ordered In<sub>0.75</sub>Ga<sub>0.25</sub>Se<sub>0.75</sub>S<sub>0.25</sub>, two-dimensional crystal, strained -2.4% along both in-plane axes
functional: r²SCAN
remark: doubtful
ionization energy: 6.01 eV

ordered GaSb<sub>0.75</sub>As<sub>0.25</sub> (space group P-43m)
functional: GGA-PBEsol
lattice constant a: 6.010 Å
density: 5.500 g/cm³
mean distance to the nearest neighbour: 2.559 Å
shortest distance from Sb to its first shell of neighbours: 2.633 Å
longest distance from Sb to its first shell of neighbours: 2.633 Å

Pb2ZrTiO6 (space group P4/mmm)
functional: GGA-PBE
volume: 13.6 Å³ per atom

layered α-lithium aluminum oxide
functional: SevenNet-0 (machine-learned potential)
remark: without LO-TO splitting
highest zone-center phonon: 665 cm⁻¹

GeVCSn (space group R3m), at 8 GPa
functional: rev-vdW-DF2
volume: 16.2 Å³ per atom

ordered Hf<sub>0.5</sub>Zr<sub>0.25</sub>Ti<sub>0.25</sub>NBr, two-dimensional crystal, strained +0.75% along both in-plane axes
functional: PET-OMat-S+D3(BJ) (machine-learned potential)
energy relative to the unstrained cell: 1.499 meV/atom
mean in-plane stress, positive in tension: 1.320 N/m

bismuth scandate (BiScO<sub>3</sub>) (space group R3m), lattice fixed to that of BiRuO<sub>3</sub>
functional: r²SCAN
theoretical smallest direct gap: 3.591 eV

chalcopyrite silver aluminium selenide (space group I-42d), -4.5% isotropic strain within the (100) plane
functional: GGA-PBE
lattice constant c: 10.62 Å
density: 4.992 g/cm³
mean distance to the nearest neighbour: 2.464 Å
shortest distance from Ag to its first shell of neighbours: 2.652 Å
longest distance from Ag to its first shell of neighbours: 2.666 Å
strain normal to the (100) plane: 5.676 %
measured: unstrained AgAlSe2 (chalcopyrite, I-42d): a = 5.968, c = 10.77 Å (298 K), density 5.07 g/cm³ (X-ray)

ordered In<sub>0.5</sub>Ga<sub>0.5</sub>AlSe<sub>3</sub> (space group R3)
functional: GGA-PBEsol
lattice constant a: 6.541 Å
lattice constant c: 17.61 Å
density: 5.439 g/cm³
mean distance to the nearest neighbour: 2.544 Å
shortest distance from Al to its first shell of neighbours: 2.527 Å
longest distance from Al to its first shell of neighbours: 2.620 Å

ordered Ba<sub>0.5</sub>Ca<sub>0.5</sub>Sb<sub>2</sub>O<sub>6</sub> (space group P-31m)
functional: MACE-MPA-0 (machine-learned potential)
volume: 15.1 Å³ per atom

Ta5W5N12 (space group P321), +1.5% shear strain between [11-20] and [1-100]
functional: GGA-PBEsol
density of states within about 0.4 eV of the Fermi level: 0.338 states/eV per atom
energy relative to the unstrained cell: 0.035 meV/atom
shear stress: 1.194 GPa

Cu2 Ni1 Ru1 (space group P4/mmm), under 6 GPa
functional: GGA-PBE
volume: 11.9 Å³ per atom

Fe1 O12 Ta1 V4 (space group Cmmm)
functional: PET-OMat-S (machine-learned potential)
remark: not the ground state; without LO-TO splitting
highest zone-center phonon: 824 cm⁻¹

Hf2 Mo1 O8 Zr1 (space group Amm2)
functional: PET-OMat-S (machine-learned potential)
lowest optical phonon at the zone centre (negative if imaginary): 88.60 cm⁻¹

La1 Lu1 Mg1 O4 (space group I4mm)
functional: mBJ
remark: doubtful
hole mass (harmonic mean over directions): 3.106 m_e

SrPbHf2O6 (space group P4/mmm)
functional: GGA-PBEsol
lattice constant a: 4.119 Å
lattice constant c: 8.241 Å
density: 8.883 g/cm³
mean distance to the nearest neighbour: 2.226 Å